Ti7TaC4 (R3m) was studied in HSE, where its bulk modulus equals 162 GPa.

Within GGA-PBEsol, Zn4S3Te (P3m1) is found to have a bulk modulus of 68 GPa.

Within HSE, CaMgAu2In2 (P-3m1, #164) is found to have a bulk modulus of 56 GPa.

SrAgSi3 (I4mm) was studied in GGA-PBEsol, where its bulk modulus equals 81 GPa.

Within PET-OMat-S (machine-learned potential), Ta2Nb2AsP3 (Cm, #8) is found to have a bulk modulus of 189 GPa.

HgMg3Te3Se (R3m, #160) was studied in GGA-PBEsol, where its bulk modulus equals 38 GPa.

Sr2CdBi2 (Cmc21, #36) was studied in PET-OMat-S (machine-learned potential), where its bulk modulus equals 26 GPa.

ordered Mg0.5Cd0.5As2 (P2221, #17) (superlattice with a 2 + 2 repeat) was studied in GGA-PBEsol, where its bulk modulus equals 43 GPa.

Within PET-OMat-S (machine-learned potential), TiNb2Pt (P42/mmc, #131) is found to have a bulk modulus of 181 GPa.

KTlSe3 (Cmc21) was studied in GGA-PBEsol, where its bulk modulus equals 23 GPa.

Within PET-OMat-S (machine-learned potential), PbSi3Ge4 (P3m1, #156) is found to have a bulk modulus of 57 GPa.

Within PET-OMat-S (machine-learned potential), In2Al2As3Bi (Pmm2, #25) is found to have a bulk modulus of 50 GPa.

Within GGA-PBEsol, MnFe5Al3 (Fmm2, #42) (remark: doubtful) is found to have a bulk modulus of 181 GPa.

Within BEEF-vdW, GeInSbSe (P3m1) is found to have a bulk modulus of 16 GPa.

Within PET-OMat-S (machine-learned potential), CrFe2ScN (P4/mmm, #123) is found to have a bulk modulus of 114 GPa.

Within DFT-LDA, TiCu2 (P6/mmm) is found to have a bulk modulus of 169 GPa.

NaLuSb2O6 (R3, #146) was studied in GGA-PBEsol (remark: doubtful: two programs disagree under PBEsol), where its bulk modulus equals 64 GPa.

ordered Cs0.4Li0.6I (C2/m, #12) was studied in PET-MAD-S 1.6 (machine-learned potential), where its bulk modulus equals 12 GPa.

Within PET-MAD-S 1.6 (machine-learned potential), Mg3Zn3S2Se4 (Cm, #8) is found to have a bulk modulus of 57 GPa.

InGa3Al2N6 (Pmm2) was studied in PET-OMAD-S (machine-learned potential), where its bulk modulus equals 175 GPa.

Within PET-OMat-S (machine-learned potential), RbAlGeBr6 (P312, #149) is found to have a bulk modulus of 14 GPa.

Within PET-OMat-S (machine-learned potential), LaNiB2 (Amm2, #38) is found to have a bulk modulus of 114 GPa.

FrAgHgS2 (I-4m2, #119) was studied in GGA-PBEsol, where its bulk modulus equals 31 GPa.

Within PET-OMat-S+D3(BJ) (machine-learned potential), KMgAuSe2 (P2/c) is found to have a bulk modulus of 26 GPa.